{"compound": "ordered AgBr0.5Cl0.5", "space_group": "P-4m2, No. 115", "method": "r2SCAN", "volume per atom [A^3/atom]": 28.6}